Simulation summary

When the EI fragmentation of gaseous Cu(OH) to Cu⁺ (Cu(OH) + e⁻ → Cu⁺ + OH + 2e⁻) is calculated with PBE0-D3(BJ)//ωB97X-D3(BJ) (remark: not checked against measurements), the minimum energy thermochemically required for the reaction at 0 K is 10.91 eV.
When an O atom (bonded to 2 In and 1 Ga; 3.17 Å from the defect) at interstitial H (charge +1; as a hydroxyl; nearest metals Zn at 2.5 Å, In at 2.7 Å, Zn at 2.8 Å, Ga at 3.0 Å and Zn at 3.0 Å) in amorphous oxide with a metal composition of In:Ga:Zn = 1:3:2 is calculated with LAK on r2SCAN geometries (remark: such values missed their lab check; a learned potential made the glass), the C_Q (e²qQ/h) of ¹⁷O is 3.86 MHz.
When Hg on Hf's site in monoclinic HfO2 (P21/c) (net spin 1 μB at charge -1 and 0 μB at charge -2) is calculated with HISS (remark: the carrier changes its orbital on the way; the host also self-traps holes; from an extrapolated curve; such barriers missed their lab check, and real ones can be far lower), the classical hole capture barrier at charge -2 from the configuration coordinate diagram is 0.18 eV.
When the decomposition of surface-bound WO2Cl2 to surface-bound WOCl2 and oxygen adatom on W(110) is calculated with rev-vdW-DF2 (remark: the saddle has no imaginary mode on a rigid slab; it probably has a faster way to split; further bonds break past the saddle), the stretched W-O bond length in the TS geometry (bond breaking) is 3.09 Å, the net Bader charge of the adsorbate at the transition state is -1.90 e and the ΔE_ZPE‡ for the forward reaction is -0.02 eV.